r2SCAN gives SrRhZnGe2 (space group I-4m2) a ratio of absorption cross-section to particle volume for a small sphere suspended in water at wavelengths of 400 to 700 nm of 17 μm²/μm³ and a ratio of absorption cross-section to particle volume for a small sphere suspended in water at wavelengths of 700 to 1350 nm of 11 μm²/μm³. r2SCAN gives Ta2Fe5SiB2 (space group P4/mbm) a ratio of absorption cross-section to particle volume for a small sphere suspended in water at wavelengths of 400 to 700 nm of 7.7 μm²/μm³ and a ratio of absorption cross-section to particle volume for a small sphere suspended in water at wavelengths of 700 to 1350 nm of 2.6 μm²/μm³. r2SCAN predicts that NbRhCu (space group I4mm) has a ratio of absorption cross-section to particle volume for a small sphere suspended in water at wavelengths of 400 to 700 nm of 8.1 μm²/μm³ and a ratio of absorption cross-section to particle volume for a small sphere suspended in water at wavelengths of 700 to 1350 nm of 4.2 μm²/μm³. r2SCAN gives AlNZr2 (space group P6_3/mmc, No. 194) a ratio of absorption cross-section to particle volume for a small sphere suspended in water at wavelengths of 400 to 700 nm of 13 μm²/μm³ and a ratio of absorption cross-section to particle volume for a small sphere suspended in water at wavelengths of 700 to 1350 nm of 5.7 μm²/μm³.